At the RPBE on r²SCAN geometries level, W on Ir's site in IrO2 (P42/mnm) (remark: not checked against measurements) shows a solution energy (against bulk W and bulk Ir) of -3.35 eV.